Computed values

1. CaRhP (001) [P213, cubic], film thickness 6.1 Å: PBEsol+DMFT calculated band-gap energy 0.00 eV